Calculated properties

r²SCAN gives Cd(BH4)2 (P42nm) a Bader volume averaged over Cd sites of 18.6 Å³, a Bader volume averaged over B sites of 3.9 Å³ and a Bader volume averaged over H sites of 9.7 Å³. HSE06 gives tetragonal SnAcKO₄ (I4mm) a theoretical bandgap of 4.55 eV. r2SCAN+rVV10 predicts that tetragonal Rb₅Cs₂O₂Br₃ (I4/mmm) has a hole eff. mass (ab plane) of 1.1 m_0. r2SCAN+rVV10 predicts that triclinic GdNaCl₄ (P1̄) has a splitting between the top valence band and the next same-spin band of 0.00 eV. r²SCAN predicts that tetragonal Sn₂Pd₇Y (I4/mmm) has a 5p-projected electron count per Sn site in the occupied bands of 2.5 and an occupied Sn 5p band center relative to the Fermi level of -3.56 eV. r²SCAN gives tetragonal AlInY₂C (P4/mmm) an unscreened Drude plasma energy of 2.89 eV, a smallest principal Drude plasma energy ħω_p of 2.84 eV, a lowest-energy plasmon of 14.06 eV, a plasmonic figure of merit −ε′/ε″ at 633 nm of 0.02, an α_s (opaque sample) of 45 % and a VLT (10 nm film) of 23 %. r2SCAN+rVV10 predicts that Cd4MnSe5 (I-4) has a total magnetic moment per atom of 0.00 μ_B/atom. r²SCAN gives Y3Mg3CuAgGa (P-6) a reflectivity for light of wavelength 450 nm of 58 %, a reflectivity for light of wavelength 550 nm of 65 %, a reflectivity for light of wavelength 633 nm of 63 % and a reflectivity for light of wavelength 650 nm of 63 %. r2SCAN+rVV10 predicts that monoclinic VTa₂Te₆ (C2/m) has a modulus of rigidity of 18.2 GPa, a Young's modulus of 45.3 GPa, a Poisson's ratio (μ) of 0.24, a calculated density of 7.76 g/cm3, a bulk modulus of 27.8 GPa and an A^U of 2.0. r²SCAN gives monoclinic RhPtO₄ (P2/m) a stiffness coefficient c46 of -15.1 GPa. r²SCAN predicts that Ni2Pd (Pnma) has a shortest Ni–Ni distance of 2.44 Å and a Ni–Pd nearest-neighbor distance of 2.53 Å. r²SCAN predicts that hexagonal CoTiSi (P6̄2m) has a Co quadrupolar coupling constant C_Q (absolute value) of 1.58 MHz and a highest Co NQR frequency of 0.338 MHz. r2SCAN+U gives rhombohedral Ni₂Fe₃CrP₆O₂₄ (R3) a pressure coefficient of the band gap dE_g/dP of 26.1 meV/GPa, a theoretical slope of E_g versus the natural logarithm of volume of -3.71 eV, a theoretical derivative of the smallest direct gap with respect to ln V of -3.71 eV, a log-log slope of magnetic moment versus volume of 0.24 and a bulk modulus of 142 GPa. r²SCAN predicts that orthorhombic MoTaBa₂N₅ (Cmc2₁) has a m_e* (DOS) of 4.0 m_0, an effective DOS N_c (T = 300 K) of 2e+20 cm⁻³, an energy distance from the lowest conduction band to the next of 0.00 eV, a hole effective mass m_h* of 2.1 m_0, a density-of-states mass m_d* for holes of 3.9 m_0 and a N_v at 300 K of 1.9e+20 cm⁻³. r2SCAN+rVV10 predicts that orthorhombic GaLa₃N (Cmcm) has a N quadrupolar coupling constant C_Q (absolute value) of 0.308 MHz and a highest N NQR frequency of 0.234 MHz. r2SCAN+rVV10 gives tetragonal La₂Li₂Sb₂S (I4/mmm) a Li–S nearest-neighbor distance of 2.33 Å, a La–S nearest-neighbor distance of 2.85 Å and a La–Sb nearest-neighbor distance of 3.30 Å. r²SCAN predicts that tetragonal RuFeZr₂ (P4/mmm) (remark: metallic, and in good metals electrons carry most of the heat) has a K/μ of 2.13, a longitudinal acoustic velocity of 5.58 km s⁻¹, a shear sound velocity of 3.00 km s⁻¹, a v_m of 3.34 km s⁻¹, a Debye temperature θ_D of 389 K and an amorphous limit of the lattice thermal conductivity of 0.98 W m-1 K-1. r2SCAN+rVV10 predicts that rhombohedral AgAsP₂Se₆ (R3̄) has a zz component of the Ag electric-field-gradient tensor in its principal axis system of -1.71 ×10²¹ V/m², an Ag quadrupolar asymmetry parameter η_Q of 0.00, a zz component of the As electric-field-gradient tensor in its principal axis system of 1.24 ×10²¹ V/m², an As quadrupolar asymmetry parameter η_Q of 0.00, an As quadrupolar coupling constant C_Q (absolute value) of 9.35 MHz and a highest As NQR frequency of 4.67 MHz. GW (G0W0@r2SCAN) gives monoclinic barium selenite (P2₁/m) a theoretical bandgap of 6.55 eV. r2SCAN+rVV10 predicts that Rb2K2HgSb2 (R-3m) has an energy spacing of the two uppermost valence bands of 0.00 eV. r2SCAN+U gives monoclinic Ce₃KBr₈ (C2/m) an effective mass of holes in the b direction of 8.0 m_0. r2SCAN+rVV10 predicts that monoclinic PuSrLiSe₃ (P2₁/m) has an average Li Bader charge of 0.86 e, an average Sr Bader charge of 1.53 e, an average Pu Bader charge of 1.72 e and an average Se Bader charge of -1.37 e. r2SCAN+rVV10 predicts that rhombohedral AuBa₄Sb₂ (R3̄m) has a volume-normalised absorption cross-section of a small spherical particle in water over 400–700 nm of 11 μm²/μm³ and a volume-normalised absorption cross-section of a small spherical particle in water over 700–1350 nm of 4.3 μm²/μm³. r2SCAN+rVV10 predicts that tetragonal MgBaAs₂ (I4/mmm) has a heat of formation of -1.00 eV atom⁻¹.